DFT results

NaAuP2 [Cm]; PBEsol (remark: doubtful); lowest zone-centre optic mode frequency (negative when imaginary) 96.40 cm^-1
LiAgS [#67]; MACE-MPA-0 (machine-learned potential); lowest zone-centre optic mode frequency (negative when imaginary) 49.59 cm^-1
LuZr2N3 [#164]; PET-OMat-S (machine-learned potential); lowest zone-centre optic mode frequency (negative when imaginary) 114.9 cm^-1
InAlPAs [#25], on the lattice of InGaPAs; r²SCAN; lowest zone-centre optic mode frequency (negative when imaginary) 49.89 cm^-1